Calculated properties

Q: What does DFT (r2SCAN) give for GaZnZr4 (I422)?
A: The bare intraband plasma frequency ħω_p is 3.08 eV, the smallest principal value of unscreened ħω_p is 2.37 eV, the lowest plasmon excitation energy is 16.65 eV, the plasmonic figure of merit −ε′/ε″ at 633 nm is 0.06, the solar absorptance of an opaque sample is 38 % and the T_vis of a 10 nm film is 19 %.